ThCrS3 (Pnma), (001) surface, 8.8 Å film | GGA-PBEsol (remark: not the ground state) | average nearest-neighbor distance 2.433 Å | slab thickness between the outermost nuclei 7.916 Å | closest atom–atom distance 2.290 Å
Ni5Al2Ge (C2/m), Si substituting for Ge, 1 in 4 | HSE | substitutional energy -0.43 eV
TiMo2NbC4(010) surface (C2/m), 6.1 Å film | r²SCAN+SOC | electronic density of states near the Fermi level (within about 0.2 eV) 0.553 states/eV per atom
Rb2TiBrCl5 (I4mm) | r²SCAN (remark: doubtful) | electron effective mass m* 2.56 m0
Mg2Al2S3Te2 (P-3m1) | r²SCAN+D3(BJ) | calculated bandgap 2.64 eV
ScPdCuSn (F-43m) | GGA-PBEsol | elastic stiffness constant C44 67.46 GPa | isotropic Poisson ratio (VRH) 0.384
ScAu2Zn(110) surface (Fm-3m), 9.2 Å film | r²SCAN+D3(BJ)-ATM | workfunction 4.05 eV
Sc2S3 (Fddd), (010) surface, 10.3 Å film | vdW-DF3-opt1 | ionization potential 5.79 eV
C14 TaCo2, Sc_{Ta}, 1 in 12 | HSE | electronic density of states near the Fermi level (within about 0.4 eV) 0.442 states/eV per atom | electron spin polarization in an energy window around EF 21.08 % | total spin magnetic moment of the cell 49.73 μB | largest single-site spin moment (m_max) 2.176 μB
CuGaSiO4 (I212121), Sb_{Si}, 1 in 4 | r²SCAN (remark: doubtful: a label or description may not fit the structure that was computed) | average bond length at the dopant site (4 nearest neighbors) 2.115 Å
Sr4AsPClBr (P2/m) | r²SCAN (remark: doubtful) | hole eff. mass (directional harmonic avg.) 0.830 m0
La6BiSe5(010) surface (C2/m), 6.5 Å film | GGA-PBEsol | surface energy per unit area 0.97 J m-2
Mg2ScCu (P4mm) | HSE | ΔEf -0.12 eV atom⁻¹
YCoIn5 (P4/mmm), V_{Co}^{×}, 28-atom cell, from the pure elements | LDA (remark: doubtful: it includes the strain energy of another functional's geometry) | formation enthalpy 0.53 eV
Hf2TiRu4Al (Pmmm) | HSE | S-wave velocity of the polycrystalline material 3.248 km s⁻¹ | Debye temperature ΘD from the average sound velocity 433.8 K
InAlO3, (100) thin film, about 10 Å thick (on the ordered crystal's own axes) | HISS | calculated direct gap Eg,dir 4.244 eV